Computed values

r2SCAN predicts that a S(Se) center in tetragonal AsLa₂Se (space group P4/mmm) (on 1 of 8 sublattice sites) has an a of 4.342 Å, a c lattice constant of 6.130 Å, a mean dopant–neighbour distance over the 6 closest atoms of 3.012 Å and a ΔV/V (per-atom volumes) of -0.585 %. MACE-MPA-0 (machine-learned potential) predicts that tetragonal AuKO₂Rb₄Te (space group P4/mmm) has a polycrystalline shear modulus in the Voigt-Reuss-Hill approximation of 10.76 GPa, a Hill Young's modulus EH of 27.84 GPa, a C11 of 39.72 GPa, a C12 of 8.94 GPa, a C13 of 13.65 GPa and a C33 of 54.46 GPa. PBEsol predicts that a (100)-oriented surface of tetragonal Cr₄Fe₅ (space group I4/mmm) (8.3-Å-thick slab) (remark: doubtful) has a magnetic moment per atom of 1.0 μ_B/atom. r2SCAN predicts that a (100) thin film of Nb₂Se (thickness of about 14 Å, with substitution of the outermost Nb by Ta) has a density of electronic states g(E) within roughly 0.2 eV on either side of the Fermi level of 0.451 states/eV per atom. r2SCAN gives a neutral N vacancy (next to 3 Hf and 3 Mo) in HfMoN2 (space group P-6m2) (32-atom cell, from the pure elements) a formation energy of 1.3 eV. HSE06 predicts that tetragonal Ga₂NbV₂ (space group P4/mbm) has a density of electronic states g(E) within roughly 0.4 eV on either side of the Fermi level of 0.395 states/eV per atom. HSE06 gives tetragonal ordered Hf₁.₅Zr₀.₅Rh (space group P4/mmm) a density of electronic states g(E) within roughly 0.4 eV on either side of the Fermi level of 0.635 states/eV per atom. HSE06 predicts that a Sn(Pb) center in monoclinic PbRb₂S₄Th (space group P2/m) (on 1 of 4 sublattice sites) has an a of 7.428 Å, a cell length b of 4.258 Å, a c lattice constant of 7.997 Å, a mean dopant–neighbour distance over the 6 closest atoms of 2.941 Å and a ΔV/V (per-atom volumes) of -0.433 %. rVV10 gives a Re(Mn) center in rhombohedral Ge₂MnSe₄ (space group R3̄m) (on 1 of 4 sublattice sites) (remark: doubtful: two programs disagree under rVV10) a spin polarization near the Fermi level of 3.90 % and a total spin moment per cell of 9.008 μB. r2SCAN gives rhombohedral CGaZr₂ (space group R3m) a density of electronic states g(E) within roughly 0.2 eV on either side of the Fermi level of 0.317 states/eV per atom and an average vF of 4.984 10⁵ m/s. r2SCAN gives Ti substituting for W in Ta3W (space group P4/mmm) (1 in 8) a substitution energy E_sub of 0.2 eV. r2SCAN gives a V(Pt)× center (site 3 of 4) in monoclinic Pt₄Si₄Ti₃Zr (space group Pm) (24-site supercell, all Δμ = 0 relative to the elemental phases) a formation energy of 3.1 eV. LDA predicts that a (110)-oriented surface of cubic CoGaRuZr (space group F4̄3m) (4.3-Å-thick slab) has a theoretical bandgap of 0.0 eV. r2SCAN-L gives the (100) surface of WCoNi2 (space group I4/mmm) (5.2 Å film) (remark: doubtful: it includes the strain energy of another functional's geometry) an E_surf of 2.8 J m⁻². PBEsol gives monoclinic AsPd₃Se (space group C2/m) a wavenumber of the lowest-lying optical phonon at the Brillouin zone centre (negative if imaginary) of 46.13 cm⁻¹. optB88-vdW predicts that a (010)-oriented surface of orthorhombic BaHfSe₃ (space group Cmcm) (10.7-Å-thick slab) (remark: doubtful: it includes the strain energy of another functional's geometry) has an E_surf of 0.4 J m⁻². PBEsol predicts that a (010)-oriented surface of monoclinic Cd₂Hg₂STe₃ (space group Cm) (4.5-Å-thick slab) has a CBM depth below vacuum of 3.7 eV. r2SCAN predicts that the (100) surface of KNaSmTaO5 (space group P4/nmm) (11.3 Å film) has a max. atomic spin moment ms of 5.002 μB. MACE-MPA-0+D3(BJ) (machine-learned potential) predicts that a (100)-oriented surface of orthorhombic ordered GaP₀.₆As₀.₄ (space group Imm2) (7.8-Å-thick slab) has an E_surf of 0.9 J m⁻². HSE06 gives a (001)-oriented surface of monoclinic Ge₂O₆V (space group C2/c) (5.2-Å-thick slab) a max. atomic spin moment ms of 0.166 μB. rev-vdW-DF2 gives the (100) surface of CaRhSi (space group P4/nmm) (8.2 Å film) a work function φ of 3.5 eV. MACE-MPA-0 (machine-learned potential) gives rhombohedral AgInSeTe (space group R3m) (remark: without LO-TO splitting) a highest Γ-point phonon frequency of 169 cm⁻¹. PBEsol gives a (110)-oriented surface of tetragonal AgSr₅Zn₄ (space group P4/mmm) (8.1-Å-thick slab) a work function φ of 2.8 eV. LDA predicts that trigonal Al₃NbTi₂ (space group P3̄m1) has a density of electronic states g(E) within roughly 0.4 eV on either side of the Fermi level of 0.706 states/eV per atom.